{"compound": "MnCsTe₂", "space_group": "I4̄m2", "system": "compare: mixture", "method": "PBE against the same mixture", "PBE energy relative to the mixture of competing phases [meV/atom]": 141}
{"compound": "HgAgAsTe₃", "space_group": "Cc", "system": "compare: mixture", "method": "PBE against the same mixture", "PBE energy relative to the mixture of competing phases [meV/atom]": 21}